DFT results

Within r2SCAN+rVV10, a substrate-free ZrO2 film 5 cation layers thick, cut parallel to the (111) plane of the non-polar Pbcn crystal (hkl in the 5.0 × 5.6 × 5.2 Å cell setting, 2 H2O/48 Å² adsorbed on each face) (remark: not checked against measurements; the Pbcn crystal isn't quite a minimum; it may have no barrier to the lower form; only metastable) is found to have a mean cation–OH bond distance for 2-fold coordinated OH at the surface of 2.16 angstrom, a mean net Bader charge of OH bridging 2 cations at the surface of -0.69 e, an avg. M–H2O bond length (surface H2O, bound to 1 cation) of 2.26 angstrom and an average Bader charge of surface H2O bonded to 1 cation of 0.01 e. a free-standing (111) film of 5 cation layers cut from monoclinic (P21/c) Hf0.5Zr0.5O2 (Hf and Zr in alternate planes, with 3 H2O taken up on each face per 49 Å² cell) was studied in r2SCAN+rVV10 (remark: not checked against measurements; sensitive to the arrangement of H), where its mean length of the bonds from μ_2-OH to cations on the lower-vacuum-level face equals 2.14 angstrom, its mean net charge per OH from Bader analysis (bound to 2 cations, lower-vacuum-level face) equals -0.68 e, its average bond distance d_avg on the lower-vacuum-level face for H2O coordinated by 1 cation equals 2.31 angstrom and its mean q_Bader of H2O bound to 1 cation (face with lower E_vac) equals 0.02 e. Within r2SCAN+rVV10, a freestanding polar orthorhombic (Pmn2_1) HfO2 (110) slab with 5 cation layers (hkl in the 3.4 × 5.1 × 3.8 Å cell setting, 4 H2O/47 Å² adsorbed on each face) (remark: not checked against measurements) is found to have a mean cation–OH bond distance for 2-fold coordinated OH at the surface of 2.16 angstrom, a mean net Bader charge of OH bridging 2 cations at the surface of -0.70 e, an avg. M–H2O bond length (surface H2O, bound to 1 cation) of 2.31 angstrom and an average Bader charge of surface H2O bonded to 1 cation of 0.00 e.